r²SCAN shifted to the HSE06 gap run on Li2PaS3 [C2/m] finished: n(589 nm) at 39° from c = 2.33, refractive index for 589 nm light polarised parallel to the b-axis = 2.52, index of refraction at 589 nm along a principal axis tilted 19° from a = 2.57
r2SCAN meta-GGA run on NiAuIn2 [Imm2] finished: interband ε2 at 0.5 eV = 47, interband ε2 at 0.75 eV = 22, interband ε2 at 1 eV = 19, interband ε2 at 1.25 eV = 28, interband ε2 at 1.5 eV = 24, interband ε2 at 2 eV = 16
HSE06 hybrid DFT run on Mg2SnSiN4 [I-42m] finished: calculated band gap = 2.67 eV
r2SCAN meta-GGA run on CuGa5 [P21/m] finished: Cu–Ga nearest-neighbor distance = 2.46 angstrom, shortest Ga–Ga bond length = 2.54 angstrom